Simulation summary

## TaNbCo4Mo2 in P-4m2, +1% biaxial strain in the (001) plane
PET-OMat-S (machine-learned potential) results
volume: 13.8 Å³/atom

## ZnSn3O4 in P4mm
HSE06@PBE results
calculated smallest direct gap: 2.300 eV

## LaPbPSe in R3m
DFT (PBEsol) results
remark: without LO-TO splitting
highest zone-center phonon frequency: 240 cm-1

## Ni7Rh3 in C2/m, +2% biaxial strain in the (100) plane
DFT (PBEsol) results
longest distance from Rh to its first shell of neighbours: 2.618 Å
strain normal to the (100) plane: -1.304 %

## WB in I4_1/amd, on the lattice of MnB
r2SCAN meta-GGA results
bulk modulus: 788 GPa

## IrBaK2O4 in I-4m2
HSE06 hybrid DFT results
net magnetic moment: 0.00 μB/atom

## Pb3Mg3Se5Te in P3m1, on the lattice of Mg3Cd3Se5Te
PBEsol0 results
calculated smallest direct gap: 2.220 eV

## C6H6IP in P21/m, at 2 GPa
DFT-LDA results
mean electron effective mass: 1.05 m_e

## Ga2In2PSb3 in P-4m2
N12 results
remark: without LO-TO splitting
highest zone-center phonon frequency: 291 cm-1

## GeC in P3m1, at 5 GPa
r2SCAN meta-GGA results
lattice constant a: 3.201 Å
lattice constant c: 13.11 Å
density: 6.039 g/cm³
mean distance to the nearest neighbour: 1.961 Å
shortest distance from Ge to its first shell of neighbours: 1.961 Å
longest distance from Ge to its first shell of neighbours: 1.971 Å

## Cu2ThSb2 in P-3m1, +2.25% biaxial strain in the (0001) plane, other dimensions held
DFT (PBEsol) results
density of states within about 0.2 eV of the Fermi level: 0.173 states/eV per atom
energy relative to the unstrained cell: 15.12 meV/atom
mean in-plane stress, positive in tension: 4.580 GPa

## Al2PtIrMg4 in P-6m2, +2% biaxial strain in the (0001) plane
PET-OMAD-S (machine-learned potential) results
energy relative to the unstrained cell: 9.393 meV/atom
mean in-plane stress, positive in tension: 4.165 GPa